First-principles data

W_Ga + F near the interface of amorphous Al$_{2}$O$_{3}$ on amorphous InGaZnO$_{4}$, 0.5 Å from interface 1 on the amorphous InGaZnO$_{4}$ side by HSE06 (remark: one site in one model) -> net spin moment (charge state +2) 0.00 μB